Computed values

An O atom (bonded to 3 In; 3.72 Å from the defect) at interstitial H (charge +1; as a hydroxyl; nearest metals Ga at 2.4 Å, In at 2.7 Å, In at 2.7 Å, Ga at 2.9 Å and Ga at 3.1 Å) in amorphous mixed oxide of indium, gallium and zinc in the atomic proportions 4:1:1 was studied in LAK on r²SCAN geometries (remark: such values missed their lab check; a learned potential made the glass; the sign means little, as η is near 1), where its quadrupole coupling C_Q of ¹⁷O equals -4.56 MHz. Within HSE06 on r²SCAN geometries, an O atom (bonded to 2 In and 1 Ga; 3.49 Å from the defect) at an O vacancy (charge 0; the missing O was bonded to 2 In and 1 Ga; nearest metals In at 1.7 Å, In at 1.8 Å, Ga at 2.2 Å, Ga at 2.9 Å and In at 3.4 Å) in InGaZnO₄ in a low-density amorphous state at 5.24 g/cm³ (remark: such values missed their lab check; a learned potential made the glass) is found to have a quadrupole coupling C_Q of ¹⁷O of 5.36 MHz.